| Compound | Space group | System | Method | Result |
|---|---|---|---|---|
| Sr6Zn2N | P2_1/c, No. 14 | (001) surface, terminated by half a plane of Zn over Sr | r2SCAN meta-GGA | out-of-plane displacement of outer zinc atoms (positive away from the slab centre) -0.88 angstrom |
| La3FeSiS7 | P6_3, No. 173 | (11-20) surface, terminated by half a plane of Fe2Si2S2 over 2 S | r2SCAN meta-GGA | out-of-plane displacement of outer iron atoms (positive away from the slab centre) -0.60 angstrom; out-of-plane displacement of outer silicon atoms (positive away from the slab centre) -0.96 angstrom; out-of-plane displacement of outer sulfur atoms (positive away from the slab centre) -0.09 angstrom |
| RbGd2CuS4 | Cmcm, No. 63 | (100) surface, terminated by RbGd2CuS4 over RbGd2CuS4 | r2SCAN meta-GGA | out-of-plane displacement of outer rubidium atoms (positive away from the slab centre) 0.23 angstrom; out-of-plane displacement of outer gadolinium atoms (positive away from the slab centre) -0.27 angstrom; out-of-plane displacement of outer copper atoms (positive away from the slab centre) -0.38 angstrom |
| CaGa4O7 | C2/c | (111) surface, ending in O over Ca, Ga and O | r2SCAN meta-GGA | out-of-plane displacement of outer oxygen atoms (positive away from the slab centre) -1.17 angstrom |
| BaMnO2Se | Cmcm | (010) surface, ending in Se over Ba | r2SCAN meta-GGA | out-of-plane displacement of outer selenium atoms (positive away from the slab centre) -0.02 angstrom |
| cubic Laves phase YNi2 | - | (111) surface, terminated by half a plane of Ni over Y | r2SCAN meta-GGA | out-of-plane displacement of outer nickel atoms (positive away from the slab centre) -0.27 angstrom |
| MgTiN2 | R-3m | (10-14) surface, ending in MgTiN2 over MgTiN2 | r2SCAN meta-GGA | out-of-plane displacement of outer nitrogen atoms (positive away from the slab centre) -0.01 angstrom; out-of-plane displacement of outer magnesium atoms (positive away from the slab centre) 0.04 angstrom; out-of-plane displacement of outer titanium atoms (positive away from the slab centre) -0.13 angstrom |
| CePdIn4 | Cmcm, No. 63 | (001) surface, terminated by half a plane of In over In and CePdIn | r2SCAN meta-GGA | out-of-plane displacement of outer indium atoms (positive away from the slab centre) -0.36 angstrom |
| TaSbO4 | Pnna | (110) surface, ending in O over O, O, Ta and O | r2SCAN meta-GGA | out-of-plane displacement of outer oxygen atoms (positive away from the slab centre) -0.01 angstrom |
| InSiSe3 | P-31m | (10-13) surface, ending in Se over Se, half a plane of Si, Se, In, Se and Se | r²SCAN+rVV10 | out-of-plane displacement of outer selenium atoms (positive away from the slab centre) -0.07 angstrom |
| Ba2Mg3Si4 | C2/m | (010) surface, ending in Ba2Mg3Si4 over Ba2Mg3Si4 | r2SCAN meta-GGA | out-of-plane displacement of outer barium atoms (positive away from the slab centre) 0.04 angstrom; out-of-plane displacement of outer silicon atoms (positive away from the slab centre) -0.11 angstrom |
| CaScS2F | P4/nmm | (001) surface, ending in S over Sc | r2SCAN meta-GGA | out-of-plane displacement of outer sulfur atoms (positive away from the slab centre) 0.09 angstrom |